{"compound": "BaPbHgO2Br2", "space_group": "Cm", "method": "DFT (PBEsol)", "computed band gap [eV]": 2.70}
{"compound": "V4AuC2S", "space_group": "P-6m2", "system": "neutral sulfur vacancy, 32-atom supercell, elemental reference states", "method": "DFT (r2SCAN)", "formation energy [eV]": 2.16}
{"compound": "In2Al2AsSb3", "space_group": "P-4m2", "system": "neutral arsenic antisite on the antimony site (next to 4 In), 32-atom supercell, elemental reference states", "method": "DFT (r2SCAN)", "formation energy [eV]": -0.33}
{"compound": "VPt", "space_group": "P4/mmm", "system": "(110) surface, thickness t = 13.2 Å", "method": "r²SCAN+SOC", "computed band gap [eV]": 0.00}
{"compound": "Ba2Pt4Ga3Sb", "space_group": "C222", "method": "rMGGAC", "density of states within about 0.4 eV of the Fermi level [states/eV per atom]": 0.391}
{"compound": "BiSeCl", "space_group": "Pnma", "method": "r²SCAN+D3(BJ)", "electron effective mass [m_e]": 0.38}
{"compound": "TiMoN2", "space_group": "P63/mmc", "system": "substitutional niobium impurity at the molybdenum site, 1-in-8 replacement", "method": "DFT (PBEsol)", "density of states within about 0.4 eV of the Fermi level [states/eV per atom]": 0.411}
{"compound": "TiTa2W4", "space_group": "C2/m", "method": "DFT (PBEsol)", "remark": "without LO-TO splitting", "highest zone-center phonon [cm-1]": 267}
{"compound": "CdZn3Se3Te", "space_group": "P3m1", "method": "hybrid DFT (HSE06)", "formation energy [eV/atom]": -0.73}
{"compound": "YZr5N6", "space_group": "C2/m", "system": "(010) surface, 4.9 Å film", "method": "hybrid DFT (HSE06)", "remark": "doubtful: it includes the strain energy of another functional's geometry", "surface energy [J/m2]": 3.20}
{"compound": "LiSr3IrO6", "space_group": "R-3c", "system": "substitutional lanthanum impurity at the strontium site, 1-in-12 replacement", "method": "DFT (r2SCAN)", "lattice constant a [Å]": 9.617, "lattice constant c [Å]": 11.15, "mean distance from the doped site to its 8 nearest neighbours [Å]": 2.554, "change in volume per atom [%]": -0.038}
{"compound": "ZrMo2SiC4", "space_group": "P3m1", "method": "DFT (PBEsol)", "density of states within about 0.2 eV of the Fermi level [states/eV per atom]": 0.336, "shear modulus (Hill average) [GPa]": 73.71, "Young's modulus (Hill average) [GPa]": 197.3, "elastic constant C11 [GPa]": 348.9, "elastic constant C12 [GPa]": 221.5, "elastic constant C13 [GPa]": 104.1}